Compound, Symmetry, Case, Method, Surface energy γ [J m⁻²]
tetragonal OsCs₂O₂Cl₄, "I4/mmm, no. 139", "(100) face, 10.8 Å thick", r2SCAN+rVV10, 0.20
Zn3S2Se, Cmc21, "(110) surface, 11.3 Å film", Stillinger-Weber (force field), 1.06